| crystal | space group | functional | result | experimental value |
|---|---|---|---|---|
| CaAgI3 | P-3m1 | r2SCAN+rVV10 | density 4.76 g/cm³; energy above competing phases 1 meV/atom; cohesive energy 3.16 eV/atom | - |
| Re2O5F | P4/mmm | DFT (PBE) | density 7.05 g/cm³; energy above competing phases -30 meV/atom; cohesive energy 5.81 eV/atom; states at Fermi level 0.25 per eV per atom | - |
| ScHf9Ir3Si | P63/mmc | r2SCAN meta-GGA | density 13.65 g/cm³; energy above competing phases 139 meV/atom; cohesive energy 6.80 eV/atom; states at Fermi level 0.93 per eV per atom | - |
| double perovskite Ba2NdNbO6 | - | DFT (PBE) | density 6.26 g/cm³; energy above competing phases -4 meV/atom | Ba2NdNbO6 (Fm-3m): density = 6.534 g/cm³ |
| CuHgSeBr | Pmma | DFT (PBE) | density 6.41 g/cm³; energy above competing phases 10 meV/atom; cohesive energy 2.21 eV/atom | CuHgSeBr (orthorhombic): density = 6.9 g/cm³ (X-ray density from lattice parameters, X-ray diffraction) |
| Mg2RuH6 | Fm-3m | r2SCAN meta-GGA | density 3.59 g/cm³; energy above competing phases -94 meV/atom; cohesive energy 3.04 eV/atom | - |
| Ba3InO4Cl | P-43m | r2SCAN meta-GGA | density 5.12 g/cm³; energy above competing phases 213 meV/atom; cohesive energy 4.77 eV/atom | - |
| BPN2F2 | Pc | optB86b-vdW | density 2.78 g/cm³ | - |
| Nb3C14Te6 | P3 | r2SCAN+rVV10 | density 5.11 g/cm³; energy above competing phases 35 meV/atom; cohesive energy 6.41 eV/atom; states at Fermi level 0.18 per eV per atom | - |
| Ga2Zr3N4 | R-3m | DFT (PBE) | density 6.80 g/cm³; energy above competing phases 242 meV/atom; cohesive energy 6.01 eV/atom; states at Fermi level 0.37 per eV per atom | - |
| CaSiF6 | Fm-3m | r2SCAN meta-GGA | density 2.48 g/cm³; energy above competing phases -60 meV/atom; cohesive energy 5.27 eV/atom | CaSiF6 (phase not stated): density = 2.66 g/cm³ (291 K) |
| Sr2MnFeO4 | I-42m | r2SCAN+U+rVV10 | density 5.23 g/cm³; energy above competing phases 73 meV/atom | - |
| Li4AgI5 | Cc | DFT (PBE) | density 3.76 g/cm³; energy above competing phases 1 meV/atom; cohesive energy 2.60 eV/atom | - |
| Li2MnSnS4 | Pc | r2SCAN meta-GGA | density 2.96 g/cm³; energy above competing phases -15 meV/atom; cohesive energy 3.77 eV/atom | density = 2.981 g/cm³ (β, monoclinic, calculated from X-ray cell) |
| Rh4CuAl3 | P4/mmm | r2SCAN meta-GGA | density 8.83 g/cm³; cohesive energy 5.44 eV/atom; states at Fermi level 0.339 per eV per atom | - |
| CsSrLuCl6 | P312 | DFT (PBE) | density 2.88 g/cm³; energy above competing phases -3 meV/atom; cohesive energy 4.03 eV/atom | - |
| CaCu2Ga | Pnma | r2SCAN meta-GGA | density 5.60 g/cm³; energy above competing phases 34 meV/atom; cohesive energy 3.45 eV/atom; states at Fermi level 0.29 per eV per atom | - |
| Sr2PbI6 | R-3m | r2SCAN+rVV10 | density 4.76 g/cm³; energy above competing phases 12 meV/atom; cohesive energy 3.27 eV/atom | - |
| Pt3BrCl5 | P1 | r2SCAN+rVV10 | density 6.69 g/cm³; cohesive energy 3.45 eV/atom | - |
| BeHF | P-1 | r2SCAN meta-GGA | density 1.53 g/cm³; energy above competing phases 32 meV/atom; cohesive energy 4.10 eV/atom | - |
| NaMn2AsS | P4mm | r2SCAN meta-GGA | density 3.49 g/cm³; energy above competing phases 6 meV/atom; cohesive energy 3.52 eV/atom | - |
| TiCl3 | R-3c | DFT (PBE) | density 2.75 g/cm³; energy above competing phases 116 meV/atom; cohesive energy 3.95 eV/atom; states at Fermi level 1.00 per eV per atom | TiCl3 (phase not stated): density = 2.71 g/cm³, cohesive energy = 3.93 eV per atom (heats of formation) |
| RbMn2SbO | I4mm | r2SCAN meta-GGA | density 4.81 g/cm³; cohesive energy 3.36 eV/atom; states at Fermi level 0.144 per eV per atom | - |
| BaCoO2 | P3_121 | r2SCAN meta-GGA | density 5.72 g/cm³; energy above competing phases 12 meV/atom; cohesive energy 5.12 eV/atom | - |